{"formula": "amorphous Al2O3 surface with OH at an areal density of 7.2 nm⁻²", "case": "surface Al atom (bonded to 5 O, and to N of the adsorbate; 1.9 Å below the adsorbate-free surface's top heavy atom) beside intact adsorbed 1,2,4-triazole, adsorbed at a surface density of 0.90 × 10¹⁴ per cm²", "xc": "PBEsol ΔSCF on r2SCAN+rVV10 geometries", "remark": "one small patch, and a learned potential made the glass; the surface is metastable, as it has a lower form; its calibration, in a metal, may not carry over", "Al 2p3/2 BE (vs. E_vac of the adsorbate-free surface, one-point calibration to experiment) [eV]": 79.41}
{"formula": "gas-phase dissociative ionization e⁻ + AsMe2(NCO) → AsMe(NCO)⁺ + CH3 + 2 e⁻", "xc": "ωB97M-V//ωB97X-D3(BJ)", "remark": "not checked against measurements", "thermodynamic energy threshold E_thr at 0 K [eV]": 10.62}
{"formula": "perovskite SrTiO3 with 1 Ga for Ti and 1 F for O in 4 formula units", "case": "lowest arrangement found, stress-free, space group Pm, pseudocubic axes a ≤ b ≤ c", "xc": "GGA-PBEsol", "remark": "the same calculation in r2SCAN+rVV10 missed its lab check; the cell is polar, so this may be a frozen ferroelectric's response; omits the quantum motion that keeps real SrTiO3 non-polar", "soft-mode frequency (E ∥ a) [1/cm]": 125, "soft-mode frequency (E ∥ b) [1/cm]": 124, "soft-mode frequency (E ∥ c) [1/cm]": 119, "fraction of the a-axis ionic permittivity due to the soft mode": 0.57, "relative weight of the soft mode in the phonon part of the permittivity (E ∥ b)": 0.49, "soft-mode fraction of the ionic dielectric constant along c": 0.43}
{"formula": "SiOCH model surface of methylated a-SiO2 (2.8 Si-CH3/nm², 1.4 OH/nm²)", "case": "tetraisopropoxohafnium adsorbed, surface cell area 1.45 nm², p = 10 Pa", "xc": "transition-state theory on HSE06-D3(BJ)//r2SCAN+rVV10", "remark": "not checked against measurements; one patch of a glass that a learned potential made; the slab may have a lower form", "log10 θ_mol,eq (fractional, non-reactive) at 250 °C": -4.9}
{"formula": "cyclo[C(CH2CH3)(SiCl2)CHCHCHCH] adsorbed on Si-terminated CoSi2(111)", "xc": "r2SCAN+rVV10//rev-vdW-DF2", "remark": "the same calculation in rev-vdW-DF2 missed its lab check", "formation energy ΔE_f with respect to gaseous CH4, SiH4, HCl and H2 [eV]": 4.50}
{"formula": "gaseous Mo(NtBu)2Cl", "case": "name: bis(tert-butylimido)chloromolybdenum", "xc": "binary-encounter-Bethe (BEB) theory on Hartree-Fock orbitals with an ωB97M-V threshold", "remark": "not checked against measurements; Hartree-Fock's electronic state may differ from DFT's", "total electron ionization cross section at 50 eV [Å²]": 29.3, "total electron ionization cross section at 70 eV [Å²]": 31.4, "total electron ionization cross section at 100 eV [Å²]": 30.8, "total electron ionization cross section at 200 eV [Å²]": 24.6, "total electron ionization cross section at 500 eV [Å²]": 14.5, "total electron ionization cross section at 1000 eV [Å²]": 8.81}
{"formula": "sublimation In2(C6H14NO)2(Me)4(s) → In2(C6H14NO)2(Me)4(g) (C6H14NO has SMILES CNCC(C)(C)C[O-])", "case": "P21/c molecular solid, 2 f.u. in each primitive cell, hypothetical packing borrowed from the analogous aluminum compound", "xc": "r2SCAN+rVV10//rev-vdW-DF2", "remark": "the same calculation in rev-vdW-DF2 missed its lab check on differences between like compounds", "vibrationless sublimation energy Δ_subE at 0 K [kJ/mol]": 146.7, "Δ_subH at 298 K (approximated by static Δ_subE − 2RT) [kJ/mol]": 141.7}
{"formula": "bare TiN(100) surface", "case": "reaction [C5H7O2]* + Mo(MeCp)(CO)2(NO) → [C5H7O2]Mo(MeCp)(CO)(NO)* + CO (Mo(MeCp)(CO)2(NO) = dicarbonyl(methylcyclopentadienyl)(nitrosyl)molybdenum) at a full inhibitor layer of acetylacetone (enol) (bound by Hacac → C5H7O2* + ½ H2; 3.4 per nm²), less one molecule per cell,, surface cell area 1.78 nm², p = 10 Pa", "xc": "transition-state theory on optB88-vdW//r2SCAN+rVV10", "remark": "not checked against measurements; an unconfirmed saddle; with estimated vibrations", "log10 k_fwd (k_fwd in s⁻¹, adsorbed reactant) at 250 °C": -8.3}
{"formula": "bare Cu(111)", "case": "ordered monolayer of the thiol C18H38S (R-SH → RS* + ½ H2, R = octadecyl), 4.55 molecules per nm², 1 per cell", "xc": "rev-vdW-DF2", "remark": "this kind of calculation missed its lab check; without the metal adatoms that real thiolates bind; such tilts were far too large", "off-normal tilt of the molecular chains [degrees]": 39}
{"formula": "the gas-phase dissociative electron attachment e⁻ + SnCpMe3 → SnCpMe2⁻ (rearranged) + CH3", "xc": "PBE0-D3(BJ)//ωB97X-D3(BJ)", "remark": "not checked against measurements", "thermodynamic energy threshold E_thr at 0 K [eV]": 0.81}
{"formula": "polar orthorhombic (space group No. 29) ZrO2 co-substituted with La (12.5% of cation sites) and Ge (6.25% of cation sites) plus compensating O-site vacancies (3.12% of O sites)", "case": "at zero stress, single quasirandom Zr26La4Ge2O62 supercell without domain walls, tensor axes: 1 long axis, 3 along P (P = 0 in fluorite)", "xc": "HSE", "remark": "not checked against measurements; the polar phase is strongly distorted; a more distorted form of the stress-free polar phase is lower", "piezoelectric strain coefficient d33 [pm/V]": -0.6, "piezoelectric strain coefficient d31 [pm/V]": -5.0, "piezoelectric strain coefficient d32 [pm/V]": -0.6, "piezoelectric strain coefficient d15 [pm/V]": -0.9, "piezoelectric strain coefficient d24 [pm/V]": 14.4, "effective piezoelectric coefficient d33,f of a clamped film along c [pm/V]": -2.11}
{"formula": "triply charged cation [Fe(NH3)2(H2O)4]³⁺ in water", "case": "sextet state, octahedral geometry", "xc": "B3LYP-D4/C-PCM with 12 explicit outer waters", "mean length of the Fe–ammine bonds [Å]": 2.134, "d_avg(Fe–OH₂) [Å]": 2.045, "number of H-bonds donated to outer-shell waters": 8, "number of hydrogen bonds accepted from outer-sphere water molecules": 1}
{"formula": "solid CH8BN (SMILES [BH3-][NH2+]C)", "case": "crystal of discrete molecules packed in Pnma, primitive cell of 4 f.u.", "xc": "r2SCAN-D4//rev-vdW-DF2", "remark": "the same calculation in rev-vdW-DF2 missed its lab check on differences between like compounds; melting and decomposition are ignored", "log10 of the 25 °C saturation vapor pressure in Pa": -0.3, "log10 of the 50 °C saturation vapor pressure in Pa": 0.8, "log10 of the 100 °C saturation vapor pressure in Pa": 2.6, "log10 of the 150 °C saturation vapor pressure in Pa": 3.9, "sublimation temperature T_sub at a vapour pressure of 1 mmHg [K]": 359}
{"formula": "T-phase (P42/nmc) HfO2 (001) film with 6 layers of metal ions and vacuum on both sides", "case": "indexing cell 3.6 × 3.6 × 5.2 Å, biaxial strain: +3%, adsorbates: none, symmetry: constrained", "xc": "one-shot HSE06 on r2SCAN+rVV10 orbitals and geometries", "remark": "not checked against measurements", "energy of the corresponding bulk at the same strain with respect to unstrained monoclinic (P21/c) bulk [meV per cation]": 265.8}
{"formula": "elementary step cyclo[CCH2CH2CHCH(O)CH2CH2CH]* → cyclo[CCCH2CH2CH(O)CHCH2CH2]* + H* on the Ir(211) surface", "xc": "harmonic transition-state theory on r2SCAN+rVV10//rev-vdW-DF2", "remark": "the same calculation in rev-vdW-DF2 missed its lab check on barriers", "200 °C forward rate constant, log10(k/s⁻¹)": 11.4, "300 °C forward rate constant, log10(k/s⁻¹)": 11.7, "400 °C forward rate constant, log10(k/s⁻¹)": 11.9, "300 °C reverse rate constant per site at unit coverages, log10(k/s⁻¹)": 4.1}
{"formula": "In-Ga-Zn oxide (amorphous, 2:2:1 metal atomic ratio)", "case": "In atom (bonded to 6 O at 2.13 to 2.51 Å), undefected host, quenched structure no. 8", "xc": "r²SCAN", "remark": "such values missed their lab check, which had only other elements; a learned potential made the glass", "¹¹⁵In quadrupole coupling C_Q (eQV_zz/h) [MHz]": -138, "EFG tensor asymmetry": 0.23}
{"formula": "bare Ru(0001)", "case": "Cl atom (bonded to 3 Ru of the surface) of reacted Si(nPr)Cl3 (split into C3H7Cl2Si (on Ru) and Cl (on Ru)), coverage 0.99 per nm²", "xc": "r2SCAN+rVV10", "remark": "other products may be lower", "minimum Cl–Ru bond distance to the substrate [Å]": 2.47, "maximum Cl–Ru bond distance to the substrate [Å]": 2.49, "height along the surface normal, measured from the adsorbate-free slab's topmost heavy atom [Å]": 1.9}
{"formula": "aqueous-phase [ScF4(H2O)2]−", "case": "octahedral, S = 0", "xc": "ωB97M-V/SMD//B3LYP-D4 with no outer waters", "IAO charge on Sc [e]": 1.43, "IAO charge per coordinated F (avg.) [e]": -0.67, "average net charge per water ligand from IAO population analysis [e]": 0.13, "partial charge on the most positive H atom from intrinsic atomic orbital analysis [e]": 0.429}
{"formula": "Hg3Li", "sg": "#194", "case": "geometry optimized at the r²SCAN level", "xc": "r2SCAN + SOC", "v_F (Fermi-surface average) [×10⁵ m/s]": 11.0}
{"formula": "Mo((CH3)3CNH2)(NH) adsorbed on Mo/N-terminated β-Mo2N(001)", "xc": "rev-vdW-DF2", "d_min(Mo_ads-Mo_surf) [Å]": 2.40, "nearest surface Mo distance from adsorbate N [Å]": 2.16, "length of the C–C bond in the adsorbed state [Å]": 1.53, "longest molybdenum-nitrogen bond length in the adsorbate [Å]": 2.22, "d(C–N) in the adsorbate [Å]": 1.51}
{"formula": "single Cd atom on freestanding pristine monolayer TaS2 in the 1H phase", "case": "adsorption site, 48-atom periodic sheet", "xc": "rev-vdW-DF2", "work function of the atom-bearing side [eV]": 5.53}
{"formula": "2H-phase WS2 (P63/mmc) with 1% As-for-S substitution (dopant concentration 3.7×10²⁰ cm⁻³)", "case": "layered bulk, periodic dopants (q = 0), undoped r2SCAN+rVV10 cell, w/o SOC", "xc": "TASK on r2SCAN+rVV10 geometries", "remark": "the same calculation in HSE06 missed its lab check", "optical effective mass along c of the undoped host in the rigid-band approximation at the same hole concentration [m₀]": 0.768, "m_opt,⊥c of the pristine host under rigid-band hole doping to the same carrier concentration [m₀]": 0.651}
{"formula": "rutile TiO2 with 1 Ti replaced by Nd and 1 by Ta in a supercell of 8 formula units", "case": "most stable configuration found, cell and ions fully relaxed, P1 symmetry, ideal rutile axes (a ≤ b)", "xc": "DFT-LDA", "remark": "not checked against measurements; functionals give different forms of the rutile cell; undoped rutile TiO2 comes out much too soft; includes local shifts around the defects", "average polar shift of Ti in the a direction [Å]": 0.079, "mean Ti polar displacement along the b axis [Å]": 0.024, "site-averaged Ti polar displacement δ_c [Å]": 0.015}
{"formula": "zinc-blende GaAs", "sg": "F-43m", "case": "Ir on Ga's site", "xc": "HSE", "ZPL energy for electron capture by the +1 charge state [eV]": 0.88}
{"formula": "H at the Σ5 [001] symmetric tilt grain boundary with (210) boundary plane in fcc Rh", "case": "interstitial solute, N/A = 1.24 nm⁻²", "xc": "r²SCAN", "minimum H-Rh internuclear distance [Å]": 1.86, "net atomic charge of the H solute from Bader analysis [e]": -0.09, "expansion normal to the boundary relative to the clean boundary [Å]": 0.02}
{"formula": "InMgLi2", "sg": "#225", "xc": "GGA-PBEsol", "unit-cell parameter a [Å]": 6.6353}
{"formula": "interstitial hydrogen near the interface between amorphous Al2O3 and the underlying amorphous InGaZnO4", "case": "0.1 Å from interface 2 in a-Al2O3, bonded to 1 O for q = +1 and to 1 Ga for q = -1", "xc": "r²SCAN", "remark": "one site in one model; shallow levels aren't counted; its depth differs with its charge", "equilibrium charge state over the entire bandgap of amorphous InGaZnO4 [e]": 1}
{"formula": "Cd single atom on suspended monolayer h-BN containing a four-atom vacancy cluster (N + 3 nearest neighbours)", "xc": "RPBE on r2SCAN+rVV10 geometries", "remark": "the same calculation in r2SCAN+rVV10 missed its lab check", "binding energy at the most stable site, relative to the free atom (positive = bound) [eV]": 1.86, "lowest-energy-site energy with respect to an adatom on the pristine monolayer [eV]": -1.98}
{"formula": "wurtzite GaN co-doped with Zn on 4.17% of cation sites and O on 4.17% of anion sites", "case": "stress-free, single Ga46Zn2N46O2 special quasirandom structure, collective polarization reversal through the hexagonal-BN-like intermediate", "xc": "GGA-PBEsol", "½ΔP on switching, c-axis component [μC cm⁻²]": 131.5}
{"formula": "clean tungsten (110) surface", "case": "reaction HfCp(NMe2)3 → C11H22HfN3* + H* (by C-H scission; HfCp(NMe2)3 = (cyclopentadienyl)tris(dimethylamido)hafnium) at a full inhibitor layer of pyridine (bound by pyridine → C5H4N* + ½ H2; 4.7 per nm²), surface cell area 1.48 nm², p = 10 Pa", "xc": "transition-state theory on rev-vdW-DF2//r2SCAN+rVV10", "remark": "not checked against measurements; a product has no bond to the surface, and might desorb; with estimated vibrations", "log10 of the reverse rate constant in s⁻¹ at 250 °C": -1.8}
{"formula": "In-Ga-Zn oxide (amorphous, 3:1:2 metal atomic ratio)", "case": "In atom (neighbours O at 2.07, 2.09, 2.11, 2.18 and 2.21 Å; nearest metal In at 3.17 Å; 2.94 Å from the defect) at interstitial H (charge +1; as a hydroxyl; nearest metals Zn at 2.2 Å, Ga at 2.5 Å, In at 2.6 Å, In at 2.9 Å and In at 2.9 Å)", "xc": "LAK ΔSCF on r2SCAN geometries", "remark": "not checked against measurements; a learned potential made the glass; without the cell's charged background, about 0.2 eV higher per unit of positive charge", "XPS chemical shift ΔE_b of the In 3d level relative to its mean in the defect-free film [eV]": 0.04}
{"formula": "an O vacancy near the interface of amorphous HfO2 on amorphous InGaZnO4", "case": "0.5 Å into the amorphous InGaZnO4 from interface 2, total charge 0, reaction: the O vacancy + H2 → 2 H on its cations", "xc": "RPBE", "remark": "one path at one site in one model; the H2 is bound to the site; the start is hardly a minimum; the reactants have a lower arrangement; not checked against measurements", "forward energy barrier [eV]": 0.07, "ΔE = E_final − E_initial [eV]": -0.32}